## Sc₅Fe₂Cu (Fmmm), silver atom occupying a copper lattice site, 1 in 4
PET-OMat-S (machine-learned potential) results
substitution energy E_sub: -0.17 eV

## Zr₂AgIn (I4/mmm), magnesium atom occupying an indium lattice site, 1 in 8
r2SCAN results
substitution energy E_sub: 1.08 eV

## Rh3Ga4 (R-3m), Au substituting for Rh (14-fold site), 1 in 12
LDA results
remark: doubtful: it includes the strain energy of another functional's geometry
substitution energy E_sub: 1.11 eV

## Pt₂CuAl₃ (P-4m2), germanium atom occupying an aluminum lattice site (next to 4 Pt), 1 in 12
r2SCAN results
substitution energy E_sub: 0.87 eV

## MnFeAs (P-62m), P substituting for As (next to 6 Fe and 3 Mn), 1 in 9
PBEsol results
substitution energy E_sub: -1.67 eV

## HfSn3S5Se3 (Cm), Te substituting for Se (site 2 of 3), 1 in 6
r2SCAN results
substitution energy E_sub: 0.56 eV

## CsMg4As3 (P4/mmm), Ge substituting for As (8-fold site), 1 in 12
PBEsol results
substitution energy E_sub: 1.67 eV

## chalcopyrite CdGeAs₂ (I-42d), iridium atom occupying a germanium lattice site, 1 in 8
PBEsol results
substitution energy E_sub: 1.06 eV

## TiV₅Sn₂ (P-4m2), tantalum atom occupying a titanium lattice site, 1 in 4
HSE06 results
remark: doubtful: the cells may differ in a second way, such as a distortion that only some of them made, so their differences needn't come from the stated change
substitution energy E_sub: 0.12 eV

## BaZnSe₂ (P4₂/m), antimony atom occupying a zinc lattice site, 1 in 8
r²SCAN+rVV10 results
remark: doubtful: it includes the strain energy of another functional's geometry
substitution energy E_sub: 1.97 eV

## Ti₇VSi₈ (Pmmm), tantalum atom occupying a titanium lattice site (site 5 of 5), 1 in 14
PBEsol results
substitution energy E_sub: 0.69 eV

## Hg7Se3Te4 (Cm), Ag substituting for Hg (site 6 of 7), 1 in 21
HSE06 results
substitution energy E_sub: 0.78 eV

## Zr3AlC2 MAX phase (P63/mmc), Mg substituting for Al, 1 in 6
MACE-MPA-0 (machine-learned potential) results
substitution energy E_sub: 0.92 eV

## ilmenite-type MgTiO₃, yttrium atom occupying a titanium lattice site, 1 in 8
r²SCAN+rVV10 results
remark: doubtful: it includes the strain energy of another functional's geometry
substitution energy E_sub: 2.97 eV

## Cd₂ZnTe₃ (Cc), arsenic atom occupying a tellurium lattice site (site 2 of 3), 1 in 18
PBEsol results
remark: doubtful
substitution energy E_sub: 1.29 eV

## Cs₂SrCdAs₂ (P-4m2), radium atom occupying a cesium lattice site, 1 in 8
r²SCAN+D3(BJ) results
substitution energy E_sub: 0.03 eV

## Pd₅SnP (P4/mmm), indium atom occupying a tin lattice site, 1 in 4
PBEsol results
substitution energy E_sub: -0.16 eV

## IrPd₃Al₄ (R3), gallium atom occupying an aluminum lattice site (next to 6 Al, 2 Ir and 5 Pd), 1 in 16
PBEsol results
substitution energy E_sub: 0.56 eV

## NiAs-type AlP (P6₃/mmc), tin atom occupying a phosphorus lattice site, 1 in 18
r2SCAN results
remark: doubtful
substitution energy E_sub: 2.50 eV

## Cd₅S₂Se₂Te (Cm), iodine atom occupying a tellurium lattice site, 1 in 4
r²SCAN+rVV10 results
remark: doubtful: it includes the strain energy of another functional's geometry
substitution energy E_sub: 0.48 eV

## SrAuSi (P-6m2), lithium atom occupying a gold lattice site, 1 in 8
PET-OMat-S (machine-learned potential) results
substitution energy E_sub: 1.32 eV

## LaZrN₂ (R-3m), lead atom occupying a zirconium lattice site, 1 in 7
PBEsol results
substitution energy E_sub: 6.11 eV

## MoPt2-type WPt₂, indium atom occupying a tungsten lattice site, 1 in 9
HSE06 results
substitution energy E_sub: 0.34 eV

## 3R β-CuCNS, selenium atom occupying a sulfur lattice site, 1 in 8
r2SCAN results
substitution energy E_sub: 0.56 eV